At the rev-vdW-DF2 level, a bilayer of GaSe-type GaInS2 (S-Ga-In-S from the bottom) on HfSe2 sliding from AbC AbbA to AbC BccB stacking (sites lettered from the bottom, anions in capitals, strained to a common lattice) (remark: not checked against measurements; sensitive to the choice of valence shells) shows an interlayer binding energy (in AbC AbbA stacking) of 17.86 meV/Å², a sliding barrier (out of AbC AbbA stacking) of 27.51 meV per unit cell, a sliding barrier per area (out of AbC AbbA stacking) of 2.278 meV/Å², a sliding barrier (out of AbC BccB stacking) of 6.45 meV per unit cell and a peak interlayer shear stress (out of AbC AbbA stacking) of 458 MPa. At the r²SCAN with semicore states level, an O atom (bonded to 3 In at 2.04 to 2.07 Å) in amorphous ternary oxide containing indium and gallium in a mole ratio of 1 to 1 (defect-free, melt-quenched sample 5) (remark: such values missed their lab check; a learned potential made the glass) shows a quadrupole coupling C_Q of ¹⁷O of 4.49 MHz. According to RPBE//rev-vdW-DF2, CH₃CH(CH₃)NH₂ on Co/Si-terminated CoSi₂(110) (remark: the same calculation in rev-vdW-DF2 missed its lab check on binding energies) has a harmonic free energy of adsorption at 10 Pa (200 °C) of 0.76 eV, a harmonic free energy of adsorption at 10 Pa (300 °C) of 1.01 eV and a harmonic free energy of adsorption at 10 Pa (400 °C) of 1.27 eV. At the r²SCAN with HSE06 band edges level, Pt on Ce's site in ceria (CeO2) (space group Fm-3m) (remark: a further charge may be stable) shows a highest stable charge of 6 e and a lowest stable charge of -2 e. At the hybrid DFT (HSE06) level, polar orthorhombic (Pca21) HfO₂ with La on 6.25% of the cation sites and V on 6.25% of the cation sites (no applied stress, one SQS realization with cell contents Hf₂₈La₂V₂O₆₄) (remark: not checked against measurements) shows a calculated band gap (counting any defect levels) of 3.47 eV. According to PBEsol on rescaled r²SCAN geometries, a free-standing (01-11) slab, 0.7 nm thick, of ditantalum nitride (space group P-3m1) (atomic layers: 9, termination: Ta on N (both faces), unrelaxed first interlayer spacing: 0.18 Å, temperature: 300 K, current direction: [2-1-10]) (remark: not checked against measurements) has a ballistic conductance per width (Fermi level shifted by -0.2 eV) of 3.98 G₀/nm, a ballistic conductance per width (Fermi level shifted by -0.1 eV) of 4.34 G₀/nm, a ballistic conductance per width (Fermi level shifted by +0.1 eV) of 3.65 G₀/nm and a ballistic conductance per width (Fermi level shifted by +0.2 eV) of 4.19 G₀/nm. At the hybrid DFT (HSE06) level, the Ag(Sb) defect in orthorhombic antimony triselenide (space group Pnma) (4c site, 6-fold coordinated by selenium, average site–Se distance 2.95 Å) (remark: this charge state isn't settled) shows a distance from the Ag atom to its nearest neighbour, Se (charge +2) of 2.61 Å, a displacement of the Ag atom from the lattice site (charge +2) of 0.84 Å, a distance from the Ag atom to its nearest neighbour, Se (charge +1) of 2.66 Å, a displacement of the Ag atom from the lattice site (charge +1) of 0.52 Å, a distance from the Ag atom to its nearest neighbour, Se (charge 0) of 2.70 Å and a displacement of the Ag atom from the lattice site (charge 0) of 0.97 Å. At the DFT (r2SCAN) level, an O atom (bonded to 3 Zn; 3.25 Å from the defect) at an O vacancy holding one H (charge -1; as H on metal; the missing O was bonded to 1 Ga and 2 Zn; nearest metals Ga at 1.7 Å, Zn at 2.0 Å, Zn at 2.3 Å, Zn at 2.8 Å and Ga at 3.6 Å) in amorphous ternary oxide containing gallium and zinc in a mole ratio of 1 to 1 (remark: such values missed their lab check; a learned potential made the glass; it may ionize in a larger cell; metals trap two of the electrons) shows a quadrupole coupling C_Q of ¹⁷O of 5.16 MHz and a field-gradient asymmetry η of 0.50.